Simulation summary

formula  space group  method  result
monoclinic LiY2AsO6  P21/c  r2SCAN meta-GGA  cell volume per atom 10.7 Å3/atom
orthorhombic Ba2Bi2O5  Pnnm  r2SCAN+U  formation energy per atom -2.15 eV atom⁻¹